optB88-vdW run on WCuAl (space group P3112), (0001) surface, 10.6 Å film finished: electronic DOS in a window of about ±0.2 eV centered on the Fermi energy = 0.697 states/eV per atom
r2SCAN meta-GGA run on InZnAuBa(11-20) slab (space group #160), 9.1 Å film finished: electronic DOS in a window of about ±0.2 eV centered on the Fermi energy = 0.506 states/eV per atom
vdW-DF-cx run on ZnPdZrMg (space group #216) finished: electronic DOS in a window of about ±0.2 eV centered on the Fermi energy = 0.518 states/eV per atom, average vF = 3.857 10⁵ m/s
DFT (PBEsol) run on AgPdZr (space group #194) finished: electronic DOS in a window of about ±0.2 eV centered on the Fermi energy = 0.672 states/eV per atom